{"formula": "Ba4ZrIr2O12", "sg": "R-3m", "xc": "HSE06 hybrid DFT", "theoretical E_g (direct) [eV]": 2.04}
{"formula": "MgAl2Te4", "sg": "I-4", "xc": "HSE06 hybrid DFT", "theoretical E_g (direct) [eV]": 2.98}
{"formula": "LaCu3O6", "sg": "P21/m", "xc": "r2SCAN meta-GGA", "theoretical E_g (direct) [eV]": 1.00}
{"formula": "BeTe4SeO10F4", "sg": "Pm", "xc": "HSE06+D3", "theoretical E_g (direct) [eV]": 5.13, "volumetric mass density [g/cc]": 4.78, "E_compound − E_competing phases [meV atom⁻¹]": 28}
{"formula": "germanium diphosphide", "sg": "Pnma", "xc": "r2SCAN meta-GGA", "theoretical E_g (direct) [eV]": 1.44}
{"formula": "TiCO3", "sg": "P-1", "xc": "r²SCAN+U+rVV10", "theoretical E_g (direct) [eV]": 2.31}
{"formula": "Cs2LaF5", "sg": "Pnma", "xc": "PBE0", "theoretical E_g (direct) [eV]": 9.21, "volumetric mass density [g/cc]": 4.65, "E_compound − E_competing phases [meV atom⁻¹]": -15}
{"formula": "B44C3", "sg": "P1", "xc": "HSE06 hybrid DFT", "theoretical E_g (direct) [eV]": 2.17}
{"formula": "Ge2MoN4", "sg": "P63/mmc", "xc": "r2SCAN meta-GGA", "theoretical E_g (direct) [eV]": 1.92}
{"formula": "SiB2O5", "sg": "Pbam", "xc": "HSE06 hybrid DFT", "theoretical E_g (direct) [eV]": 8.40}
{"formula": "Sr2La2O5", "sg": "Cmce", "xc": "HSE06 hybrid DFT", "theoretical E_g (direct) [eV]": 4.95, "volumetric mass density [g/cc]": 6.20, "E_compound − E_competing phases [meV atom⁻¹]": 84}
{"formula": "Fe3MoO6", "sg": "R-3", "xc": "HSE06 hybrid DFT", "theoretical E_g (direct) [eV]": 0.79}
{"formula": "CuPd2F6", "sg": "Pbca", "xc": "r2SCAN meta-GGA", "theoretical E_g (direct) [eV]": 1.42}
{"formula": "CoAsO4", "sg": "I41md", "xc": "r²SCANh", "theoretical E_g (direct) [eV]": 2.76, "volumetric mass density [g/cc]": 6.22, "E_compound − E_competing phases [meV atom⁻¹]": 2}
{"formula": "Co8(AsPO7)(P2O7)3", "sg": "P1", "xc": "r²SCAN+U", "theoretical E_g (direct) [eV]": 3.52}
{"formula": "BaYNiO4", "sg": "P212121", "xc": "r²SCAN+U", "theoretical E_g (direct) [eV]": 0.85}
{"formula": "arsenic(III) selenide", "sg": "C2/m", "xc": "HSE06 hybrid DFT", "theoretical E_g (direct) [eV]": 1.18, "experimental value": "As2Se3 (phase not stated): smallest direct gap 2.0 eV (single crystal, 300 K, optical absorption)"}
{"formula": "YZr4O3N3I4", "sg": "Pmm2", "xc": "r²SCAN+rVV10", "theoretical E_g (direct) [eV]": 1.56}
{"formula": "rhombohedral Bi2Te3", "sg": "R-3m", "xc": "r²SCAN+rVV10", "theoretical E_g (direct) [eV]": 0.70, "experimental value": "smallest direct gap 0.18 eV"}
{"formula": "strontium carbonate", "sg": "P63/m", "xc": "r2SCAN meta-GGA", "theoretical E_g (direct) [eV]": 4.40}
{"formula": "hematite (iron sesquioxide)", "xc": "HSE06 hybrid DFT", "theoretical E_g (direct) [eV]": 3.44, "volumetric mass density [g/cc]": 5.28, "experimental value": "smallest direct gap 2.58 eV (corundum, photoelectrochemical spectral response), density 5.26 g/cm³ (hematite, specific gravity)"}
{"formula": "Fe9(OH)27·5H2O", "sg": "P1", "xc": "r²SCAN+U+rVV10", "theoretical E_g (direct) [eV]": 2.43}
{"formula": "Al2HfSe5", "sg": "P21/m", "xc": "r²SCAN+rVV10", "theoretical E_g (direct) [eV]": 0.48}
{"formula": "stannite-type Cu2HgSiTe4", "xc": "r²SCANh", "theoretical E_g (direct) [eV]": 0.86, "volumetric mass density [g/cc]": 6.44, "E_compound − E_competing phases [meV atom⁻¹]": -14, "experimental value": "density 6.5416 g/cm³ (tetragonal, calculated from X-ray cell)"}